Computed values

periclase (magnesium monoxide), complex of Mg-site Sc and a Mg vacancy, charge +2, spin 3/2, about C2v symmetry, nucleus: Mg with 6 O at 2.03 to 2.20 Å, 4.78 Å from the atom with the most spin, mean of 2 alike by PBEsol on HSE06 geometries => quadrupole coupling eQVzz/h of ²⁵Mg 1.60 MHz, net spin on the atom (in its Voronoi cell) 0.005 electrons